Calculated properties

HISS gives substitutional iron on the gallium site paired with fluorine in an interstitial position in wurtzite GaN (net spin 3 μB at charge +1 and 4 μB at charge 0, in a metastable form at charge +1) (remark: the same atoms are lower as another defect; the pair isn't bound at some charges; from an extrapolated curve; such barriers missed their lab check, and real ones can be far lower) a classical capture barrier from the configuration-coordinate curves (hole capture at charge 0) of 0.07 eV and a Marcus capture barrier (hole capture at charge 0) of 0.07 eV.
HISS gives substitutional cobalt on the silicon site in 3C-SiC in F-43m (net spin 1 μB at charge 0 and 2 μB at charge -1, in a metastable form at charge -1) (remark: from an extrapolated curve; such barriers missed their lab check, and real ones can be far lower) a classical capture barrier from the configuration-coordinate curves (electron capture at charge 0) of 0.58 eV and a classical capture barrier from the configuration-coordinate curves (hole capture at charge -1) of 1.13 eV.
DD-r2SCAN gives tungsten in an interstitial position in α-Al2O3 in R-3c (net spin 1 μB at charge -1 and 0 μB at charge -2) (remark: one charge is never the lowest (negative U); such barriers missed their lab check, and real ones can be far lower) a classical capture barrier from the configuration-coordinate curves (electron capture at charge -1) of 0.21 eV and a Marcus capture barrier (electron capture at charge -1) of 0.20 eV.
DD-r2SCAN gives Nb on Mg's site in MgO in Fm-3m (net spin 1 μB at charge +2 and 2 μB at charge +1) (remark: the carrier changes its orbital on the way; from an extrapolated curve; such barriers missed their lab check, and real ones can be far lower) a classical capture barrier from the configuration-coordinate curves (electron capture at charge +2) of 1.37 eV and a classical capture barrier from the configuration-coordinate curves (hole capture at charge +1) of 1.90 eV.